First-principles data

r2SCAN+rVV10 gives a single platinum atom on the (0001) face of magnesium a d_min(adatom–Mg) at the saddle point of the lowest-energy hopping path of 2.47 angstrom, a height above the topmost atom of the clean surface at the saddle point of the lowest-barrier hop of 1.53 angstrom and an adatom local spin magnetic moment, magnitude, by Hirshfeld analysis at the saddle of the minimum-barrier hop of 0.00 Bohr magnetons.